DFT results

| Crystal | Space group | Functional | Remark | Largest atomic magnetic moment [Bohr magnetons] | μ0M [T] | Magnitude of the spin polarisation of the Fermi-level density of states [%] | Energy advantage of parallel spin alignment over the best alternative arrangement [meV per magnetic atom] |
|---|---|---|---|---|---|---|---|
| Sr18Ni9O35 | Immm, No. 71 | r²SCAN | the magnetic order is undecided | 0.70 | 0.04 | 6 | 0.0 |